Calculated properties

Mg2ZnNi (space group P4/mmm, tetragonal) by r2SCAN meta-GGA (remark: doubtful) → average band velocity magnitude at EF 7.848 10⁵ m/s
InSn (space group P4/mmm) by WC (remark: doubtful) → average band velocity magnitude at EF 11.28 10⁵ m/s
zirconium monosulfide (space group P4/nmm, tetragonal) by TM (remark: doubtful) → average band velocity magnitude at EF 4.661 10⁵ m/s
Y2RuNi (space group P4/mmm, tetragonal) by MS-B86bl (remark: doubtful) → average band velocity magnitude at EF 4.435 10⁵ m/s